Compound	Symmetry	System	lab value	Theory	Remark	Result
SnSi7C2Ge6	Imm2	-	-	MACE-MPA-0 (machine-learned potential)	-	lowest zone-centre optic mode frequency (negative when imaginary) 43.34 cm^-1
La2FeAlO6	I4/m	+3% biaxial strain in the (001) plane	-	GGA-PBEsol	not the ground state; doubtful: two programs disagree under PBEsol	magnetic moment 0.50 Bohr magnetons per atom
CaAs2	P21/m	-	-	r²SCAN	-	unit cell dimension a 4.421 Å; b lattice parameter 3.780 Å; c 8.414 Å; crystallographic density D_x 4.539 g/cm3; average nearest-neighbor distance ⟨d_NN⟩ 2.692 Å; cell angle beta (conventional cell) 98.80 degrees
L10 VIr	P4/mmm	-	-	PBEsol+DMFT	-	largest long-lived d-shell local moment in the paramagnetic state 0.309 μB; maximum equal-time d-shell moment 1.868 μB; effective mass enhancement 1.268
BaInGeH	P3m1	-	-	vdW-DF-C09	-	calculated smallest direct gap 0.457 eV
scheelite hafnium germanate	-	ε_[100] = +2.4%, uniaxial	-	HSE	-	calculated smallest direct gap 6.120 eV
NaLiAg2HfS4	P-42m	under biaxial strain of -2% in the (001) plane	-	HSE	-	calculated E_gap 2.77 eV
SrCu2O2	I41/amd	ε_[001] = -1%, uniaxial	unstrained SrCu2O2 (I41/amd): a = 5.48 Å (single crystal, X-ray diffraction), density 5.51 g/cm³ (single crystal, direct density measurement)	r²SCAN	-	unit cell dimension a 5.487 Å; c 9.697 Å; crystallographic density D_x 5.613 g/cm3; average nearest-neighbor distance ⟨d_NN⟩ 1.948 Å; shortest bond length from Sr to its first coordination sphere 2.427 Å; longest Sr bond length in the first coordination shell 2.744 Å